Computed values

amorphous InGaZnO₄ surface with an OH density of 6.9 nm⁻², reaction Hf(OtBu)4 → Hf(OtBu)3* + OtBu* (with one of the surface's OH pulled off it and onto the Hf in the product's settled form; Hf(OtBu)4 = tetrakis(tert-butoxo)hafnium), 2.33 nm² supercell by HSE06-D3(BJ)//r2SCAN+rVV10 (remark: r2SCAN+rVV10 missed its lab check on barriers; a lower path may exist; one patch of a glass that a learned potential made; the slab has a lower form) → TS energy relative to separated reactants -1.09 eV
bare noncrystalline HfO₂, reaction HfCp(NMe2)3 → Hf(C5H5)(NMe2)2* + NMe2* (HfCp(NMe2)3 = (cyclopentadienyl)tris(dimethylamido)hafnium), 1.19 nm² supercell by r2SCAN+rVV10 (remark: this method missed its lab check on barriers; one patch of a glass that a learned potential made) → TS energy relative to separated reactants -2.85 eV
bare Ru(10-10), reaction HfCl4 → HfCl3* + Cl* at a full inhibitor layer of (dimethylamino)trimethylsilane (bound by SiMe3(NMe2) → SiC5H14N* + ½ H2; 2.2 per nm²), less one molecule per cell,, 0.92 nm² cell by optB88-vdW//r2SCAN+rVV10 (remark: not checked against measurements; its electronic state is in doubt; r2SCAN+rVV10's magnetism here may be an artefact) → TS energy relative to separated reactants -2.97 eV, activation barrier from the adsorbed state 0.21 eV, transition-state destabilization by the inhibitor (positive if raised), inhibited minus uninhibited surface at their respective best sites 0.64 eV, final-state energy with products adsorbed, relative to reactants at infinite separation -3.18 eV
clean W(110), reaction Ta(NtBu)(NMe2)3 → C10H26N4Ta* + H* (by C-H scission; Ta(NtBu)(NMe2)3 = (tert-butylimido)tris(dimethylamido)tantalum) at a full inhibitor layer of butanethiol (bound by BuSH → C4H9S* + ½ H2; 6.1 per nm²), 1.48 nm² supercell by r2SCAN+rVV10 (remark: not checked against measurements; from a constrained structure, not a true saddle) → TS energy relative to separated reactants 6.09 eV, activation barrier from the adsorbed state 6.68 eV, transition-state destabilization by the inhibitor (positive if raised), inhibited minus uninhibited surface at their respective best sites 10.12 eV
clean Cu(111), reaction [C2H3O2]* + CoCp(CO)2 → [C2H3O2]Co(C5H5)(CO)* + CO (CoCp(CO)2 = dicarbonyl(cyclopentadienyl)cobalt) at a full inhibitor layer of acetic acid (bound by AcOH → C2H3O2* + ½ H2; 6.7 per nm²), less one molecule per cell,, 1.48 nm² supercell by rev-vdW-DF2//r2SCAN+rVV10 (remark: not checked against measurements; its electronic state is in doubt) → TS energy relative to separated reactants 1.39 eV, activation barrier from the adsorbed state 1.93 eV
methylated amorphous SiO₂ as a model for SiOCH, with 2.8 Si–CH₃ nm⁻² and 1.4 OH nm⁻², reaction Ru(acac)2(CO)2 → Ru(acac)2(CO)* + CO (Ru(acac)2(CO)2 = bis(acetylacetonato)dicarbonylruthenium) at a full inhibitor layer of acetic acid (bound by AcOH + OH* → C2H3O2* + H2O; 0.7 per nm²), 1.45 nm² supercell by HSE06-D3(BJ)//r2SCAN+rVV10 (remark: not checked against measurements; one patch of a glass that a learned potential made; the slab may have a lower form) → TS energy relative to separated reactants 0.93 eV, transition-state destabilization by the inhibitor (positive if raised), inhibited minus uninhibited surface at their respective best sites 0.42 eV, final-state energy with products adsorbed, relative to reactants at infinite separation 0.66 eV, reaction energy from the separated reactants to the separated products 0.98 eV
a-Si₃N₄ slab terminated by NH₂ (4.3 nm⁻²) and NH (4.3 nm⁻²), reaction N-H* + Ni(dmap)2 → N-Ni(dmap)* + Hdmap (Ni(dmap)2 = bis(1-dimethylamino-2-propoxo)nickel), 2.33 nm² supercell by rev-vdW-DF2//r2SCAN+rVV10 (remark: r2SCAN+rVV10 missed its lab check on barriers; a structure isn't fully relaxed; its edge-sharing tetrahedra may be unusually reactive; its electronic state is in doubt; one patch of a glass that a learned potential made; the slab has a lower form) → TS energy relative to separated reactants 0.14 eV
clean (100)-oriented TiN surface, reaction Mo(CO)6 → Mo(CO)5* + CO* at a full inhibitor layer of thiophene (bound by thiophene → C4H3S* + ½ H2; 3.9 per nm²), 1.78 nm² supercell by rev-vdW-DF2//r2SCAN+rVV10 (remark: not checked against measurements; from a constrained structure, not a true saddle; the inhibitors move aside, over an unknown barrier) → TS energy relative to separated reactants 2.36 eV, transition-state destabilization by the inhibitor (positive if raised), inhibited minus uninhibited surface at their respective best sites 2.93 eV
bare CoSi2(111), ending in a Si-Co-Si trilayer, reaction Hf(NMe2)4 → C8H23HfN4* + H* (by C-H scission; Hf(NMe2)4 = tetrakis(dimethylamido)hafnium) at a full inhibitor layer of aniline (bound by aniline → C6H6N* + H*; 3.6 per nm²), less one molecule per cell,, 1.10 nm² cell by r2SCAN+rVV10 (remark: not checked against measurements; an unconfirmed saddle) → TS energy relative to separated reactants -0.13 eV, activation barrier from the adsorbed state 0.83 eV, transition-state destabilization by the inhibitor (positive if raised), inhibited minus uninhibited surface at their respective best sites 2.48 eV
clean C54-TiSi₂(001), reaction [C2H5O]* + MoCl5 → Cl* + [C2H5O]MoCl4 at a full inhibitor layer of ethanol (bound by EtOH → C2H5O* + H*; 5.1 per nm²), 1.57 nm² supercell by r2SCAN+rVV10 (remark: not checked against measurements; an unconfirmed saddle; the slab has a lower form) → TS energy relative to separated reactants -0.70 eV
clean Co(0001), reaction Hf(NMe2)4 → Hf(NMe2)3* + NMe2* (Hf(NMe2)4 = tetrakis(dimethylamido)hafnium) at a full inhibitor layer of butanal (bound by butanal → C4H7O* + ½ H2; 6.1 per nm²), less one molecule per cell,, 1.47 nm² supercell by optB88-vdW//r2SCAN+rVV10 (remark: not checked against measurements; a structure isn't fully relaxed; from a constrained structure, not a true saddle; the reference layer relaxed to a lower form) → TS energy relative to separated reactants 2.96 eV, activation barrier from the adsorbed state 3.81 eV
O-Co(C₅H₅)*-modified a-Al₂O₃ (7.2 OH per square nanometre), the chemisorbed product of O-H* + CoCp2 → O-Co(C₅H₅)* + CpH, reaction Co(C5H5)* + H2 → CoH(C5H5)* + H* (with that H on an atom that held the fragment), 1.11 nm² supercell by HSE06-D3(BJ)//r2SCAN+rVV10 (remark: not checked against measurements; its electronic state is in doubt; one patch of a glass that a learned potential made; the precursor's own reaction is doubtful; the reference surface isn't in its lowest form; the slab has a lower form) → TS energy relative to separated reactants 0.31 eV
clean Pt(111), reaction Hf(NMe2)4 → Hf(NMe2)3* + NMe2* (Hf(NMe2)4 = tetrakis(dimethylamido)hafnium) at a full inhibitor layer of pyridine (bound by pyridine → C5H4N* + ½ H2; 4.2 per nm²), less one molecule per cell,, 1.67 nm² supercell by r2SCAN+rVV10 (remark: not checked against measurements; from a constrained structure, not a true saddle) → TS energy relative to separated reactants 1.46 eV, activation barrier from the adsorbed state 2.44 eV, transition-state destabilization by the inhibitor (positive if raised), inhibited minus uninhibited surface at their respective best sites 4.84 eV
wurtzite-type CoO(0001) surface with a bridging OH coverage of 5.7 nm⁻² (model of the native oxide of Co), reaction C3H9OSi* + H2O → C3H10OSi + OH* at a full inhibitor layer of (dimethylamino)trimethylsilane (bound by SiMe3(NMe2) + H* → SiC3H9* + C2H7N; 2.8 per nm²), 1.40 nm² supercell by HSE06-D3(BJ)//r2SCAN+rVV10 (remark: r2SCAN+rVV10 missed its lab check on layers' densities and losses; a higher saddle may lie on the way; the saddle may be that of another motion; the top comes before the co-reactant splits) → TS energy relative to separated reactants 0.28 eV
distorted bare cubic TaN(100) surface, reaction [C2H5O]* + HfCl4 → Cl* + [C2H5O]HfCl3 at a full inhibitor layer of ethanol (bound by EtOH → C2H5O* + ½ H2; 7.8 per nm²), less one molecule per cell,, 1.54 nm² supercell by optB88-vdW//r2SCAN+rVV10 (remark: not checked against measurements; a higher saddle may lie on the way; an unconfirmed saddle; its electronic state is in doubt; the ideal slab's distortion is peculiar to this cell) → TS energy relative to separated reactants 2.04 eV, activation barrier from the adsorbed state 2.54 eV
clean Rh(111), reaction Ru(EtCp)2 → Ru(EtCp)* + EtCp* (Ru(EtCp)2 = bis(ethylcyclopentadienyl)ruthenium) at a full inhibitor layer of butanethiol (bound by BuSH → C4H9S* + ½ H2; 7.0 per nm²), 0.99 nm² supercell by r2SCAN+rVV10 (remark: not checked against measurements; a surface atom is drawn up, over an unknown barrier; r2SCAN+rVV10's magnetism here may be an artefact; the top may be a constrained point on the way into the layer) → TS energy relative to separated reactants 4.58 eV, transition-state destabilization by the inhibitor (positive if raised), inhibited minus uninhibited surface at their respective best sites 7.08 eV
clean Mo(110), reaction Mo(CO)6 → Mo(CO)5* + CO* at a full inhibitor layer of butanethiol (bound by BuSH → C4H9S* + ½ H2; 5.9 per nm²), less one molecule per cell,, 1.54 nm² supercell by r2SCAN+rVV10 (remark: not checked against measurements; the inhibitors move aside, over an unknown barrier; the top may be a constrained point on the way into the layer; the top of the way in, as none of the reaction's own was located) → TS energy relative to separated reactants 1.21 eV, transition-state destabilization by the inhibitor (positive if raised), inhibited minus uninhibited surface at their respective best sites 6.52 eV
amorphous TiO2 with 4.1 OH per nm², carrying the product of Mo(C6H6)2 → Mo(C6H6)* + C6H6, reaction Mo(C6H6)* + H2 → MoH(C6H6)* + H* (with that H on an atom that held the fragment), 1.46 nm² cell by optB88-vdW//r2SCAN+rVV10 (remark: not checked against measurements; a lower path may exist; one patch of a glass that a learned potential made; the precursor's own reaction is doubtful; the reference surface relaxed to a lower form) → TS energy relative to separated reactants 1.21 eV